Relaxed structures from a DFT study of these cases:
- tetrakis(ethylmethylamido)hafnium adsorbed on a disordered RuO2 layer on Ru(0001), with 3.8 OH per nm² (a model of ruthenium's native oxide)
- the reaction Hf(NEtMe)4 → C12H31HfN4* + H* (by C-H scission; Hf(NEtMe)4 = tetrakis(ethylmethylamido)hafnium) on a disordered RuO2 layer on Ru(0001), with 3.8 OH per nm² (a model of ruthenium's native oxide)
- the reaction O-H* + Hf(NEtMe)4 → O-Hf(NEtMe)3* + HNEtMe (Hf(NEtMe)4 = tetrakis(ethylmethylamido)hafnium) on a disordered RuO2 layer on Ru(0001), with 3.8 OH per nm² (a model of ruthenium's native oxide)

They can include metastable forms and reference structures, such as a clean host or a free molecule. Learned potentials proposed many of the starting structures, and made any amorphous part.

A slab (C12H38HfN4O35Ru91, net moment 3.3 μB), relaxed in r2SCAN+rVV10 with the first 25 atoms held:
181
Lattice="13.485 0 0 -6.7425 11.6784 0 0 0 32.5" pbc="T T F"
Ru 1.348 0.779 6
Ru 4.045 0.779 6
Ru 6.742 0.779 6
Ru 9.44 0.779 6
Ru 12.136 0.779 6
Ru 0 3.114 6
Ru 2.697 3.114 6
Ru 5.394 3.114 6
Ru 8.091 3.114 6
Ru 10.788 3.114 6
Ru -1.348 5.45 6
Ru 1.348 5.45 6
Ru 4.045 5.45 6
Ru 6.742 5.45 6
Ru 9.44 5.45 6
Ru -2.697 7.786 6
Ru 0 7.786 6
Ru 2.697 7.786 6
Ru 5.394 7.786 6
Ru 8.091 7.786 6
Ru -4.045 10.121 6
Ru -1.348 10.121 6
Ru 1.348 10.121 6
Ru 4.045 10.121 6
Ru 6.742 10.121 6
Ru 5.388 1.56 8.027
Ru 1.341 3.901 8.036
Ru 9.432 3.88 8.013
Ru -2.691 6.228 8.022
Ru -0.013 6.239 8.033
Ru -4.047 8.553 8.035
Ru -1.341 8.573 8.048
Ru 1.351 8.564 8.035
Ru 6.744 8.556 8.024
Ru -5.376 10.923 8.042
Ru -2.701 10.89 8.037
Ru 5.395 10.909 8.047
Ru 8.103 1.55 8.065
Ru 10.784 1.539 8.077
Ru 0.009 1.551 8.079
Ru 2.662 1.566 8.078
Ru -1.362 3.893 8.054
Ru 4.033 3.896 8.052
Ru 6.746 3.879 8.06
Ru 2.727 6.232 8.053
Ru 5.409 6.205 8.07
Ru 8.072 6.236 8.055
Ru 4.07 8.585 8.06
Ru 0 10.889 8.054
Ru 2.712 10.888 8.1
Ru 9.45 5.42 10.038
Ru 1.336 5.521 10.04
Ru 6.694 0.75 10.1
Ru 4.038 0.865 10.094
Ru 5.398 3.081 10.108
Ru 8.102 3.061 10.115
Ru 10.745 3.099 10.059
Ru -0.043 3.22 10.1
Ru 6.773 5.354 10.146
Ru -1.389 5.479 10.101
Ru 5.43 7.685 10.135
Ru -2.695 7.752 10.075
Ru -0.009 7.783 10.116
Ru 2.775 7.789 10.1
Ru 8.178 7.777 10.125
Ru 1.253 10.027 10.141
Ru -4.001 10.082 10.1
Ru 6.819 10.26 10.054
Ru 12.171 0.809 10.171
Ru 9.437 0.855 10.2
Ru 2.597 3.168 10.158
Ru 4.106 5.444 10.158
Ru -1.299 10.129 10.16
Ru 1.317 0.831 10.26
Ru 4.253 10.038 10.254
O 2.622 10.759 11.376
O -2.689 9.906 11.818
O 6.594 0.544 12.021
O 4.019 1.266 11.979
O 8.964 2.214 11.951
O -0.533 3.957 12.02
O 9.62 5.069 11.96
O 1.222 6.026 12
O 5.728 7.343 12.024
O 11.876 1.078 12.132
O 2.312 3.421 12.148
O 8.489 7.643 12.115
O 3.033 7.921 12.069
Ru 6.836 8.887 12.221
O 5.075 9.908 12.165
O 1.261 1.001 12.303
O 6.935 4.771 12.26
Ru 4.186 3.215 12.365
O 4.214 5.241 12.398
Ru 6.487 11.322 12.379
Ru -3.929 11.494 12.354
Ru 6.933 2.412 12.46
Ru -2.965 8.045 12.595
Ru 1.737 9.335 12.648
Ru -2.067 5.52 12.739
Ru -0.222 7.467 12.691
Ru -0.774 10.418 12.778
O -5.422 10.246 12.922
Ru 0.992 4.524 13.225
Ru 8.318 5.803 13.236
Ru 2.719 6.41 13.247
Ru -1.366 2.542 13.354
Ru 5.849 5.955 13.469
O 5.422 2.681 13.575
O -1.396 8.682 13.576
O -0.447 5.839 13.83
O -3.348 6.568 13.793
O 1.361 7.808 13.825
O 0.822 10.54 13.777
H 7.864 0.614 13.942
Ru 9.395 2.7 13.871
O 11.004 3.942 13.872
O -2.414 11.251 13.875
H 4.592 0.479 14.1
O 7.767 1.575 14.148
O 0.2 3.047 14.17
O 8.407 4.218 14.311
O 7.209 6.998 14.311
H 11.549 0.167 14.384
O 4.343 6.97 14.406
O 5.528 11.161 14.496
O 2.414 4.892 14.628
O 10.907 1.591 14.677
H 6.45 4.16 14.998
O 5.725 4.805 14.993
H 0.577 1.23 15.206
H -5.485 11.253 15.238
H 4.281 6.531 15.267
H 1.978 5.205 15.434
C 0.603 0.287 15.749
H 4.121 9.365 15.748
H 6.638 9.434 15.746
N 5.981 11.416 15.863
H -1.099 5.018 15.964
H 7.786 0.426 16.065
H 10.71 4.527 16.091
H 2.668 11.474 16.253
C 6.048 10.047 16.439
C 8.641 0.415 16.744
H 1.219 3.422 16.72
C -1.848 4.616 16.653
C 4.689 9.432 16.677
H 0.984 0.464 16.755
Hf 11.128 1.581 16.833
H 7.212 2.571 16.828
H 8.672 4.548 16.845
N 9.123 1.764 17.021
H 4.824 8.415 17.049
N -1.454 3.336 17.23
H 0.777 5.068 17.219
H 4.13 10 17.423
H 6.609 10.132 17.368
C 8.055 2.599 17.537
H -2.015 5.352 17.452
C 0.918 4.042 17.568
H 1.601 11.564 17.662
C 8.467 4.034 17.784
C -0.37 3.502 18.191
H 1.725 4.049 18.303
H 7.659 4.569 18.285
H 9.358 4.085 18.414
H 0.067 0.266 18.514
H 7.678 2.148 18.471
N 11.474 0.624 18.643
H -0.163 2.541 18.664
H -0.695 4.182 18.995
C 12.713 0.12 19.196
H 9.453 0.583 19.214
H 5.912 10.724 19.432
C 10.439 0.587 19.679
H 12.985 0.633 20.128
H 10.354 2.702 20.102
H 3.777 11.322 20.242
C 10.507 1.767 20.645
H 11.474 1.826 21.149
H 9.736 1.684 21.414

A slab (C9H29HfN3O35Ru91, net moment 0.2 μB), relaxed in r2SCAN+rVV10 with the first 25 atoms held:
168
Lattice="13.485 0 0 -6.7425 11.6784 0 0 0 32.5" pbc="T T F"
Ru 1.348 0.779 6
Ru 4.045 0.779 6
Ru 6.742 0.779 6
Ru 9.44 0.779 6
Ru 12.136 0.779 6
Ru 0 3.114 6
Ru 2.697 3.114 6
Ru 5.394 3.114 6
Ru 8.091 3.114 6
Ru 10.788 3.114 6
Ru -1.348 5.45 6
Ru 1.348 5.45 6
Ru 4.045 5.45 6
Ru 6.742 5.45 6
Ru 9.44 5.45 6
Ru -2.697 7.786 6
Ru 0 7.786 6
Ru 2.697 7.786 6
Ru 5.394 7.786 6
Ru 8.091 7.786 6
Ru -4.045 10.121 6
Ru -1.348 10.121 6
Ru 1.348 10.121 6
Ru 4.045 10.121 6
Ru 6.742 10.121 6
Ru 5.385 1.563 8.031
Ru -1.36 3.899 8.049
Ru 1.34 3.908 8.028
Ru 4.037 3.901 8.039
Ru 9.43 3.881 8.014
Ru -2.676 6.226 8.023
Ru -0.011 6.244 8.049
Ru 2.723 6.226 8.048
Ru -4.042 8.545 8.041
Ru 1.349 8.569 8.029
Ru 6.747 8.556 8.018
Ru -5.375 10.919 8.041
Ru -2.701 10.888 8.039
Ru 0.007 1.533 8.063
Ru 10.777 1.547 8.07
Ru 2.663 1.562 8.07
Ru 8.095 1.55 8.067
Ru 6.743 3.882 8.062
Ru 5.409 6.21 8.074
Ru 8.073 6.239 8.055
Ru -1.341 8.567 8.054
Ru 4.076 8.591 8.066
Ru -0.003 10.891 8.062
Ru 2.71 10.89 8.102
Ru 5.387 10.914 8.065
Ru 9.436 5.422 10.027
Ru 6.679 0.758 10.11
Ru 4.028 0.876 10.1
Ru 5.389 3.087 10.113
Ru 8.092 3.06 10.117
Ru 10.741 3.099 10.052
Ru -0.035 3.177 10.059
Ru 2.591 3.156 10.124
Ru 6.774 5.365 10.146
Ru 1.361 5.53 10.063
Ru -2.685 7.742 10.089
Ru 5.434 7.704 10.144
Ru 0.01 7.795 10.14
Ru 2.759 7.795 10.073
Ru 8.169 7.782 10.135
Ru 1.247 10.029 10.149
Ru -4 10.071 10.102
Ru 6.812 10.247 10.053
Ru 1.302 0.831 10.246
Ru 12.155 0.805 10.164
Ru 9.426 0.857 10.202
Ru -1.296 5.435 10.18
Ru 4.098 5.461 10.157
Ru -1.306 10.118 10.166
Ru 4.246 10.06 10.276
O 2.595 10.789 11.387
O -0.656 4.171 11.75
O -2.681 9.933 11.825
O 9.49 5.079 11.929
O 6.552 0.616 12.043
O 3.988 1.321 11.979
O 8.825 2.202 11.971
O 2.982 8.069 12.016
O 2.213 3.437 12.11
O 1.335 5.978 12.076
O 5.712 7.404 12.065
O 11.865 1.109 12.188
O 8.427 7.673 12.164
Ru 6.817 8.957 12.238
O 5.082 9.982 12.224
O 1.28 1.048 12.281
Ru 4.09 3.286 12.331
O 6.886 4.85 12.285
Ru -3.926 11.519 12.337
O 4.177 5.322 12.362
Ru 6.525 11.385 12.371
Ru 6.827 2.514 12.492
Ru -2.982 8.067 12.601
Ru -2.168 5.447 12.686
Ru -0.132 7.399 12.659
Ru 1.684 9.433 12.687
Ru -0.8 10.505 12.788
O -5.397 10.275 12.913
Ru 0.782 4.381 13.132
Ru 8.279 5.891 13.231
Ru 2.844 6.601 13.302
O 10.973 3.669 13.38
O -1.354 8.67 13.444
Ru 5.791 6.045 13.478
O 5.268 2.75 13.626
O -0.531 5.76 13.746
Ru 12.022 2.045 13.835
Ru 9.268 2.774 13.794
O -3.37 6.548 13.78
O 0.742 10.601 13.835
O 1.384 7.873 13.86
O -2.449 11.276 13.888
H 4.535 0.504 14.138
H 7.672 0.793 14.153
O 0.048 2.985 14.188
O 7.582 1.762 14.277
O 4.329 6.993 14.32
O 12.822 0.22 14.385
O 8.413 4.34 14.448
O 2.269 4.975 14.464
O 7.222 6.888 14.634
H 5.645 3.875 14.694
H 5.363 11.338 14.712
O 10.465 1.843 14.873
O 5.853 4.782 15.015
H 1.868 5.276 15.289
H 8.661 8.337 15.376
H -2.88 5.259 15.632
H -2.703 9.429 15.871
H -2.459 7.691 16.017
Hf 7.544 5.459 16.19
C -4.487 8.361 16.412
H 11.158 3.791 16.464
C -2.97 8.547 16.458
H 4.14 4.017 16.608
C 10.621 4.74 16.589
H -4.965 9.237 16.879
H 6.522 3.225 17.083
N 9.285 4.531 17.096
N 8.498 7.17 17.086
H -2.283 5.347 17.298
H 4.262 2.451 17.434
H 8.635 1.912 17.517
C 4.442 3.523 17.533
H -2.602 8.696 17.474
H 10.386 2.055 17.645
C 5.919 3.785 17.824
N 6.325 5.182 17.785
C 9.445 2.297 18.139
H 3.814 3.89 18.346
C 9.289 3.807 18.352
H 4.54 6.099 18.466
C 8.802 7.191 18.5
H 6.009 7.058 18.632
C 5.611 6.044 18.693
H -3.606 7.073 18.683
H 6.185 3.337 18.797
H 8.353 4.004 18.875
H 8.507 8.152 18.945
H 10.11 4.172 18.986
H 8.285 6.385 19.016
H 9.419 1.785 19.102
H 5.71 5.701 19.735

A slab (C9H29HfN3O35Ru91, net moment 4.2 μB), relaxed in r2SCAN+rVV10 with the first 25 atoms held:
168
Lattice="13.485 0 0 -6.7425 11.6784 0 0 0 32.5" pbc="T T F"
Ru 1.348 0.779 6
Ru 4.045 0.779 6
Ru 6.742 0.779 6
Ru 9.44 0.779 6
Ru 12.136 0.779 6
Ru 0 3.114 6
Ru 2.697 3.114 6
Ru 5.394 3.114 6
Ru 8.091 3.114 6
Ru 10.788 3.114 6
Ru -1.348 5.45 6
Ru 1.348 5.45 6
Ru 4.045 5.45 6
Ru 6.742 5.45 6
Ru 9.44 5.45 6
Ru -2.697 7.786 6
Ru 0 7.786 6
Ru 2.697 7.786 6
Ru 5.394 7.786 6
Ru 8.091 7.786 6
Ru -4.045 10.121 6
Ru -1.348 10.121 6
Ru 1.348 10.121 6
Ru 4.045 10.121 6
Ru 6.742 10.121 6
Ru 5.39 1.558 8.039
Ru 1.338 3.893 8.03
Ru 4.032 3.9 8.045
Ru 6.744 3.883 8.04
Ru 9.44 3.885 8.018
Ru -2.676 6.218 8.034
Ru -0.03 6.241 8.042
Ru 2.726 6.231 8.047
Ru -4.041 8.547 8.035
Ru -1.345 8.57 8.043
Ru 1.351 8.566 8.027
Ru 6.741 8.561 8.02
Ru -5.37 10.914 8.029
Ru -2.703 10.892 8.04
Ru 0.004 1.549 8.054
Ru 8.099 1.542 8.076
Ru 10.78 1.537 8.083
Ru 2.68 1.569 8.068
Ru -1.356 3.902 8.066
Ru 5.409 6.211 8.068
Ru 8.079 6.232 8.057
Ru 4.069 8.589 8.059
Ru -0.005 10.894 8.061
Ru 2.715 10.893 8.102
Ru 5.392 10.909 8.068
Ru 1.337 5.516 10.025
Ru 6.688 0.749 10.134
Ru 1.309 0.809 10.148
Ru 4.04 0.861 10.118
Ru 5.387 3.091 10.097
Ru 8.129 3.057 10.11
Ru 10.746 3.087 10.067
Ru -0.033 3.17 10.082
Ru 2.622 3.167 10.147
Ru 4.096 5.442 10.148
Ru 6.77 5.354 10.134
Ru 9.439 5.414 10.055
Ru -2.688 7.734 10.08
Ru 5.42 7.695 10.134
Ru -0.016 7.801 10.108
Ru 2.773 7.784 10.091
Ru 8.17 7.781 10.119
Ru 1.245 10.027 10.133
Ru -3.997 10.064 10.103
Ru 6.833 10.222 10.051
Ru 12.175 0.807 10.168
Ru 9.425 0.858 10.232
Ru -1.309 10.129 10.16
Ru -1.312 5.443 10.26
Ru 4.232 10.045 10.268
O 2.595 10.749 11.381
O -0.673 4.183 11.815
O -2.788 9.819 11.818
O 8.788 2.326 11.939
O 3.966 1.278 12.005
O 9.468 5.066 11.982
O 1.16 6.028 11.981
O 5.684 7.368 12.017
O 6.597 0.635 12.085
O 11.821 1.086 12.13
O 2.234 3.418 12.112
O 8.463 7.659 12.111
O 2.97 7.899 12.063
O 1.23 0.924 12.164
O 6.824 4.786 12.244
Ru 6.821 8.905 12.237
O 5.062 9.921 12.23
Ru 6.849 2.565 12.375
Ru 4.112 3.205 12.391
O 4.122 5.242 12.384
Ru -3.959 11.464 12.358
Ru 6.427 11.325 12.455
Ru -0.313 7.4 12.632
Ru -2.992 7.965 12.621
Ru 1.657 9.309 12.611
Ru -2.217 5.353 12.819
Ru -0.851 10.426 12.755
O -5.447 10.235 12.979
Ru 0.849 4.498 13.157
Ru 8.178 5.852 13.221
Ru 2.631 6.4 13.236
Ru 5.718 5.991 13.46
O -1.424 8.664 13.543
O 5.418 2.714 13.611
O 10.876 3.566 13.682
O 0.737 10.514 13.719
O -0.561 5.773 13.809
O -3.45 6.506 13.835
O 1.242 7.789 13.785
Ru 12.13 1.994 13.873
O -2.467 11.223 13.864
O 0.154 3.015 14.034
H 4.535 0.454 14.085
H 7.662 0.564 14.112
O 13.037 0.392 14.217
Ru 9.077 2.743 14.151
O 7.093 7.043 14.283
O 10.407 1.135 14.402
O 8.314 4.405 14.372
O 4.228 7.02 14.396
O 2.277 4.86 14.589
O 7.817 1.301 14.74
H 5.686 3.951 14.789
O 5.573 4.889 15.02
H 4.189 6.587 15.263
H 1.834 5.179 15.387
H -1.589 3.324 15.937
H 1.611 8.836 15.984
H -0.347 10.057 15.991
H 5.776 10.147 16.011
Hf 9.497 0.733 16.134
H 9.854 4.823 16.197
H 6.414 0.114 16.273
N 9.103 2.872 16.327
H 12.686 0.908 16.448
H 7.004 2.524 16.397
H 7.469 4.224 16.549
H 3.14 9.526 16.564
N 1.497 10.847 16.602
C 2.058 9.512 16.727
H 7.315 10.585 16.743
C 0.044 10.839 16.66
C 7.744 3.202 16.818
C 10.007 3.936 16.824
C -2.012 3.579 16.913
C 6.24 10.527 16.923
C 12.427 0.228 17.263
H -1.455 4.451 17.262
N 10.98 0.241 17.461
H 11.642 2.752 17.6
H 1.888 9.078 17.723
H 6.071 9.808 17.727
H 9.658 4.204 17.828
H 7.736 3.108 17.909
H -1.598 10.63 18.05
C -0.507 10.622 18.068
H 12.923 0.619 18.165
H -0.189 9.663 18.481
H -0.168 11.413 18.742
C 3.881 11.38 18.767
H 4.22 10.344 18.897
H 2.797 11.385 18.907
H 11.075 0.299 19.571

A slab (C9H29HfN3O35Ru91, net moment 0.9 μB), relaxed in r2SCAN+rVV10 with the first 25 atoms held:
168
Lattice="13.485 0 0 -6.7425 11.6784 0 0 0 32.5" pbc="T T F"
Ru 1.348 0.779 6
Ru 4.045 0.779 6
Ru 6.742 0.779 6
Ru 9.44 0.779 6
Ru 12.136 0.779 6
Ru 0 3.114 6
Ru 2.697 3.114 6
Ru 5.394 3.114 6
Ru 8.091 3.114 6
Ru 10.788 3.114 6
Ru -1.348 5.45 6
Ru 1.348 5.45 6
Ru 4.045 5.45 6
Ru 6.742 5.45 6
Ru 9.44 5.45 6
Ru -2.697 7.786 6
Ru 0 7.786 6
Ru 2.697 7.786 6
Ru 5.394 7.786 6
Ru 8.091 7.786 6
Ru -4.045 10.121 6
Ru -1.348 10.121 6
Ru 1.348 10.121 6
Ru 4.045 10.121 6
Ru 6.742 10.121 6
Ru 5.394 1.555 8.041
Ru 1.337 3.893 8.024
Ru 4.028 3.898 8.033
Ru 6.739 3.888 8.026
Ru 9.443 3.892 8.011
Ru -2.676 6.223 8.039
Ru -0.03 6.241 8.047
Ru 2.725 6.232 8.049
Ru -4.04 8.541 8.029
Ru 1.352 8.571 8.034
Ru 6.743 8.558 8.014
Ru -5.381 10.911 8.037
Ru -2.697 10.89 8.041
Ru 0.01 1.545 8.065
Ru 8.099 1.539 8.073
Ru 10.779 1.539 8.081
Ru 2.679 1.562 8.071
Ru -1.354 3.906 8.058
Ru 5.405 6.213 8.068
Ru 8.081 6.236 8.06
Ru -1.338 8.574 8.056
Ru 4.068 8.589 8.063
Ru -0.004 10.894 8.065
Ru 2.709 10.892 8.105
Ru 5.381 10.909 8.059
Ru 1.339 5.506 10.031
Ru 6.798 10.216 10.041
Ru 4.041 0.851 10.124
Ru 5.4 3.082 10.087
Ru 8.134 3.062 10.084
Ru 10.753 3.098 10.062
Ru -0.034 3.175 10.071
Ru 2.613 3.15 10.136
Ru 4.095 5.432 10.149
Ru 6.77 5.367 10.125
Ru 9.434 5.421 10.059
Ru 5.427 7.699 10.133
Ru -2.675 7.759 10.094
Ru -0.005 7.798 10.121
Ru 2.769 7.775 10.097
Ru 8.186 7.787 10.134
Ru -4.048 10.106 10.063
Ru 6.698 0.743 10.154
Ru 1.327 0.772 10.179
Ru 12.176 0.823 10.157
Ru 9.425 0.864 10.232
Ru 1.25 10.028 10.158
Ru -1.33 10.087 10.189
Ru -1.313 5.453 10.27
Ru 4.231 10.049 10.274
O 2.621 10.759 11.386
O -0.744 4.151 11.786
O 8.772 2.4 11.896
O -2.432 9.885 11.919
O 4.022 1.25 12.013
O 9.464 5.101 11.992
O 1.176 5.923 12.007
O 5.686 7.393 12.027
O 6.651 0.642 12.107
O 11.972 1.13 12.116
O 2.195 3.382 12.097
O 8.512 7.667 12.126
O 2.981 7.843 12.068
O 1.351 0.898 12.229
O 6.847 4.832 12.236
Ru 6.849 8.917 12.231
O 5.102 9.941 12.214
Ru 6.817 2.669 12.29
Ru -3.852 11.385 12.332
Ru 4.075 3.197 12.355
O 4.14 5.223 12.385
Ru 6.548 11.364 12.427
Ru 1.749 9.268 12.617
Ru -0.246 7.348 12.656
Ru -2.899 8.01 12.659
Ru -2.236 5.33 12.837
Ru -0.682 10.394 12.842
O -5.378 10.205 12.962
Ru 0.78 4.369 13.145
Ru 8.201 5.905 13.25
Ru 2.659 6.35 13.246
Ru 5.742 6.011 13.461
O 5.409 2.785 13.556
O -1.291 8.633 13.608
O 10.843 3.531 13.713
O -0.559 5.706 13.816
O -3.422 6.542 13.849
O 1.313 7.75 13.801
H 6.985 1.045 13.898
Ru 11.97 1.845 13.936
O 0.038 2.879 13.913
O 1.043 10.542 13.894
O -2.424 11.22 13.912
H 4.524 0.464 14.131
O 10.12 1.006 14.062
Ru 9.069 2.706 14.116
O 12.774 0.175 14.216
O 8.339 4.372 14.334
O 7.104 7.071 14.311
O 4.236 6.993 14.407
O 7.456 1.49 14.623
O 2.235 4.761 14.556
H 5.733 3.966 14.771
O 5.61 4.899 15.017
H 4.39 9.756 15.136
Hf 8.78 0 15.332
H 4.21 6.543 15.266
H 1.812 5.074 15.366
H -1.314 2.687 15.659
N 9.172 2.319 16.155
C 4.486 9.955 16.212
H 11.589 1.024 16.276
H 7.123 2.837 16.332
H 5.444 10.487 16.329
H 5.92 1.155 16.441
C 11.689 2.091 16.471
H 5.374 8.024 16.544
H -1.683 11.296 16.533
H 1.183 9.22 16.554
H -0.59 9.308 16.573
N 3.384 10.813 16.637
N 0.394 11.168 16.622
C 8.061 3 16.847
H 10.477 3.832 16.816
C 5.911 0.185 16.941
C 10.386 2.739 16.875
H 8.236 4.079 16.899
H 3.629 8.08 16.886
C 4.571 8.631 16.964
C 0.33 9.762 16.968
H -1.043 2.209 17.254
H 10.212 2.501 17.933
H 7.984 2.604 17.866
H 4.789 8.784 18.022
H 0.341 9.605 18.056
C 3.393 11.099 18.054
H 9.396 0.192 18.287
C 5.693 0.387 18.443
H 4.381 11.449 18.393
H 4.782 0.964 18.611
H 3.137 10.221 18.661
H 6.531 0.931 18.883
H -1.153 11.114 18.965

A slab (C12H38HfN4O35Ru91, net moment 3.6 μB), relaxed in r2SCAN+rVV10 with the first 25 atoms held:
181
Lattice="13.485 0 0 -6.7425 11.6784 0 0 0 32.5" pbc="T T F"
Ru 1.348 0.779 6
Ru 4.045 0.779 6
Ru 6.742 0.779 6
Ru 9.44 0.779 6
Ru 12.136 0.779 6
Ru 0 3.114 6
Ru 2.697 3.114 6
Ru 5.394 3.114 6
Ru 8.091 3.114 6
Ru 10.788 3.114 6
Ru -1.348 5.45 6
Ru 1.348 5.45 6
Ru 4.045 5.45 6
Ru 6.742 5.45 6
Ru 9.44 5.45 6
Ru -2.697 7.786 6
Ru 0 7.786 6
Ru 2.697 7.786 6
Ru 5.394 7.786 6
Ru 8.091 7.786 6
Ru -4.045 10.121 6
Ru -1.348 10.121 6
Ru 1.348 10.121 6
Ru 4.045 10.121 6
Ru 6.742 10.121 6
Ru 5.387 1.56 8.031
Ru 1.342 3.893 8.037
Ru 6.749 3.879 8.034
Ru 9.428 3.879 8.022
Ru -2.674 6.221 8.026
Ru -0.027 6.241 8.04
Ru 2.721 6.239 8.047
Ru 8.083 6.243 8.037
Ru -4.043 8.545 8.041
Ru -1.346 8.566 8.045
Ru 1.349 8.572 8.04
Ru 6.745 8.556 8.017
Ru -5.373 10.919 8.028
Ru -2.707 10.893 8.036
Ru 0.009 1.542 8.073
Ru 8.098 1.546 8.075
Ru 10.779 1.54 8.075
Ru 2.673 1.569 8.077
Ru -1.356 3.899 8.067
Ru 4.035 3.9 8.061
Ru 5.396 6.223 8.057
Ru 4.07 8.595 8.068
Ru -0.005 10.896 8.061
Ru 2.715 10.885 8.083
Ru 5.389 10.917 8.067
Ru 9.437 5.423 10.028
Ru 1.335 5.523 10.03
Ru 6.824 10.249 10.041
Ru 6.688 0.753 10.12
Ru 4.047 0.869 10.115
Ru 8.107 3.038 10.139
Ru 5.397 3.095 10.096
Ru 10.736 3.09 10.067
Ru -0.033 3.183 10.089
Ru 6.756 5.395 10.081
Ru 4.086 5.464 10.147
Ru -2.698 7.726 10.088
Ru 5.415 7.709 10.144
Ru -0.017 7.807 10.125
Ru 2.763 7.792 10.101
Ru 8.156 7.775 10.126
Ru 1.244 10.041 10.143
Ru -3.989 10.057 10.101
Ru -1.312 10.129 10.143
Ru 1.314 0.83 10.229
Ru 12.171 0.807 10.178
Ru 9.432 0.862 10.218
Ru 2.619 3.171 10.163
Ru -1.319 5.442 10.218
Ru 4.247 10.066 10.277
O 2.61 10.763 11.367
O 8.988 2.176 11.847
O -0.665 4.181 11.813
O -2.79 9.803 11.822
O 9.468 5.028 11.932
O 4.034 1.313 11.992
O 1.135 6.032 11.987
O 6.625 0.587 12.069
O 2.29 3.442 12.13
O 6.7 5.034 12.069
O 5.617 7.468 12.073
O 2.939 7.907 12.074
O 11.973 1.166 12.224
O 8.411 7.609 12.153
Ru 6.816 8.953 12.232
O 5.11 10.017 12.223
O 1.354 1.034 12.252
Ru 6.58 11.395 12.335
Ru -3.875 11.502 12.342
Ru 4.173 3.251 12.38
O 4.095 5.291 12.369
Ru 7.065 2.453 12.542
Ru -0.361 7.435 12.642
Ru -3.053 7.946 12.64
Ru 1.687 9.352 12.665
Ru -0.859 10.362 12.718
Ru -2.215 5.37 12.768
O -5.365 10.254 12.872
Ru 8.131 5.789 13.144
Ru 0.825 4.498 13.163
Ru 2.592 6.405 13.251
Ru 5.689 6.05 13.449
O 5.463 2.665 13.589
O -1.485 8.644 13.578
H 2.859 9.823 13.636
O 10.959 3.677 13.71
O 7.998 3.843 13.718
O -0.575 5.776 13.797
O -3.492 6.428 13.805
O 1.215 7.823 13.813
O 0.663 10.53 13.787
Ru 12.102 2 13.92
O -2.43 11.246 13.853
H 4.615 0.471 14.046
O 0.166 2.931 14.032
Ru 9.391 2.667 14.286
O 13.044 0.213 14.357
H 7.904 0.415 14.422
O 7.154 6.888 14.377
O 4.172 6.98 14.481
O 2.222 4.877 14.622
H 5.59 3.933 14.678
H 5.584 11.339 14.694
O 8.114 1.186 14.998
O 5.484 4.864 14.952
O 10.777 1.396 15.119
H 4.146 6.378 15.245
H 4.525 9.395 15.238
H 1.747 5.213 15.394
H -3.024 5.672 15.651
H 2.266 8.502 15.885
H -0.809 11.083 15.989
C 2.074 9.545 16.136
H 7.184 3.293 16.219
H 7.979 4.857 16.158
H 1.045 9.88 16.199
C 4.398 9.852 16.227
N 9.281 3.162 16.291
N 3.02 10.376 16.328
H 5.075 10.7 16.33
H 11.35 3.412 16.482
C 8.028 3.86 16.6
Hf 9.382 0.924 16.743
C -2.978 5.378 16.696
H 4.487 0.015 16.783
H 12.508 1.117 16.825
H 6.299 1.67 16.912
C 10.446 3.875 16.879
C -1.228 11.367 16.957
H -2.027 5.735 17.098
H 9.708 5.892 17.231
H 5.739 8.478 17.185
H 4.047 7.99 17.278
C 4.721 8.847 17.319
C 6.328 0.814 17.587
H -1.274 10.477 17.588
H 7.934 3.951 17.69
N 7.725 0.476 17.85
C 12.305 1.127 17.897
H 10.428 3.644 17.952
N 10.879 1.04 18.164
H 12.869 0.297 18.342
H -0.758 2.058 18.306
H 4.638 9.312 18.303
H 5.854 1.134 18.527
H 0.572 10.272 18.746
C 1.11 11.209 18.946
H 2.155 10.943 19.113
C 10.598 1.312 19.571
H 9.516 1.395 19.707
H 11.017 2.298 19.835
H 0.713 11.621 19.886
H 4.038 10.957 20.312
H 12.243 0.244 20.524
C 11.153 0.278 20.548
H 10.851 0.522 21.568
